Calculations on SrMgP3O2N5 (space group P21/c, #14) with r2SCAN shifted to the HSE06 gap yield a direct-transition absorption onset at α = 1 × 10⁴ cm⁻¹ of 6.27 eV, a theoretical onset–gap separation (E_onset − E_gap) of 0.66 eV, a direct-transition absorption onset at α = 10 × 10⁴ cm⁻¹ of 6.76 eV, an α_dir(589 nm) of 0.00 per μm and an ideal solar conversion efficiency of a 0.5 micron thick PV cell without phonon-assisted absorption of 0.0 %.
With r2SCAN+U, we obtain for TlPbUBr6 (space group P-31c) a U spin moment magnitude (with SOC) of 2.68 μ_B and a total m_s (with SOC) of 2.90 μB per formula unit.
Calculations on the 99Ru Mössbauer spectrum of Ta5RuPt4 (space group P4/mmm) with r²SCAN yield a Ru isomer shift δ (vs. Ru metal) of 0.09 mm/s, an eQV_zz(Ru) of 0.42 mm/s, a main component V_zz of the EFG tensor at Ru of 5.45 ×10²¹ V/m² and a Ru-site field-gradient asymmetry parameter of 0.00.
Calculations on NaPrS2 (space group R-3m, #166) with r²SCAN yield a minimum Pr–S interatomic distance of 2.87 angstrom and a minimum Na–S interatomic distance of 2.97 angstrom.
Calculations on AgTiS2 (space group P63/mmc, #194) with r²SCAN yield an interband contribution to ε_2 at 0.5 eV of 5.6, an interband contribution to ε_2 at 0.75 eV of 13, an interband contribution to ε_2 at 1 eV of 12, an interband contribution to ε_2 at 1.25 eV of 7.6, an interband contribution to ε_2 at 1.5 eV of 8.5 and an interband contribution to ε_2 at 2 eV of 6.9.
With r²SCAN, we obtain for ordered AgTa0.5Nb0.5O3 (space group P4/mmm, #123) an average QTAIM atomic volume of Ag of 17.2 Å^3, an average QTAIM atomic volume of Ta of 8.8 Å^3, an average QTAIM atomic volume of Nb of 8.7 Å^3 and an average QTAIM atomic volume of O of 12.0 Å^3.
Calculations on Ca2Cu3Ga6 (space group P-62m, #189) with r²SCAN yield a dip position in the reflection spectrum of 390 nm and a reflectance R(λ_dip) of 50 %.
Calculations on NiPt2Zn (space group Cmmm) with r²SCAN (remark: metallic, and in good metals electrons carry most of the heat) yield an electronic heat conductivity λ_e at 300 K by the Wiedemann–Franz–Lorenz law of 78 W/(m K), a Pugh's ductility index (B/G) of 2.55, a longitudinal speed of sound of 4.55 km s⁻¹, a speed of sound (transverse waves) of 2.31 km s⁻¹, a Debye-averaged speed of sound of 2.59 km s⁻¹, a θ_Debye of 323 K and a κ_min of 0.90 W/(m K).
Calculations on SrY2S4 (space group I-42d, #122) with r²SCAN yield a splitting of the top two valence bands of 0.00 eV.
With r²SCAN, we obtain for TiPd4Zn2Ga (space group P4/mmm, #123) a resistivity–mean free path product along the worst axis of 21.9 ×10⁻¹⁶ Ω m².
Calculations on C18H20Cu2I2N2O4S2 (space group P-1, #2) with r2SCAN+rVV10 yield an average QTAIM atomic volume of I of 43.2 Å^3.
Calculations on C8H7BrO2 (space group P21, #4) with HSE06 yield a theoretical minimum direct band gap of 4.05 eV and a theoretical band gap including spin-orbit coupling of 3.76 eV.
Calculations on TaCrB4 (space group P6/mmm, #191) with r²SCAN yield a Cr spin moment magnitude (with SOC) of 2.42 μ_B.
With r2SCAN+rVV10, we obtain for Ca2AuSb (space group Fm-3m, #225) an atomic volume of 25.8 A^3/atom.
With r²SCAN, we obtain for LaNbSn (space group P4/nmm, #129) a lanthanum 5d occupation number per atom of 2.2, a centre of gravity of the occupied La 5d states with respect to the Fermi energy of -1.49 eV, a lanthanum 4f occupation number per atom of 0.1, a centre of gravity of the occupied La 4f states with respect to the Fermi energy of -1.08 eV, a niobium 4d occupation number per atom of 4.2 and a centre of gravity of the occupied Nb 4d states with respect to the Fermi energy of -1.38 eV.
With r²SCAN, we obtain for SnSbO2Br (space group Cmcm, #63) an average QTAIM atomic volume of Sn of 20.1 Å^3, an average QTAIM atomic volume of Sb of 18.5 Å^3, an average QTAIM atomic volume of O of 13.2 Å^3 and an average QTAIM atomic volume of Br of 31.4 Å^3.
With r²SCAN, we obtain for LaRhAuGe2 (space group P4/nmm, #129) an electronic density of states at the Fermi level N(E_F) of 0.45 per eV per atom.
With r2SCAN+rVV10, we obtain for ZnBeTe2 (space group Cm, #8) a first-order pressure coefficient of the electronic gap of -36.8 meV/GPa, a theoretical dE_g/d ln V of 2.07 eV and a modulus of hydrostatic compression of 56.4 GPa.
With r²SCAN, we obtain for Sc2Zn2Ge3 (space group C2/m, #12) an electronic density of states at the Fermi level N(E_F) of 0.30 per eV per atom.
Calculations on CuPd2PtO6 (space group Cmmm, #65) with r2SCAN+U yield an oxygen 2p occupation number per atom of 4.9 and a centre of gravity of the occupied O 2p states with respect to the Fermi energy of -4.68 eV.
Calculations on Li2Cu2NpS4 (space group C2/m, #12) with r²SCAN yield a hole eff. mass (b direction) of 0.50 m_0, a hole effective mass m_h* at 9° from the (001) normal of 3.9 m_0 and a hole effective mass at 9 degrees from the crystallographic a direction of 14 m_0.
With r²SCAN, we obtain for Ti2V5Mo4 (space group C2/m, #12) a CIELAB lightness L* of 82, a colour parameter a* of 0.00, a CIELAB b* of 4 and a C* (CIELAB color) of 4.
With r²SCAN, we obtain for Sc4Ga2Al5 (space group P2/m, #10) a scandium 3d density of states at the Fermi energy per eV per scandium atom of 0.85, a gallium 4s density of states at the Fermi energy per eV per gallium atom of 0.021, a gallium 4p density of states at the Fermi energy per eV per gallium atom of 0.25 and an aluminum 3p density of states at the Fermi energy per eV per aluminum atom of 0.27.
With r²SCAN, we obtain for CaScMgPt2 (space group I-4m2, #119) a real part ε_1 of the complex permittivity for 633 nm light of 0.25 and an imaginary part of the relative permittivity at 633 nm of 11.